Au4Sc (I4/m, #87), (110) slab
functional: r2SCAN meta-GGA
work function φ: 4.78 eV